Simulation summary

## W diffusion along the coincidence interface of Ru(0001) with Al-terminated α-Al2O3(0001), domain-matched at 3:1 surface unit cells, 30° twist, Al₂O₃ carrying strains of -1.6% and -1.6%
GGA-PBEsol results
remark: the same calculation in r2SCAN missed its lab check; an idealized interface; not relaxed in its magnetic state; the cell's two interfaces act on each other across the thin layer
energy of the pair of substitutional W and a vacancy on Ru sites above the most stable state of W there: 0.96 eV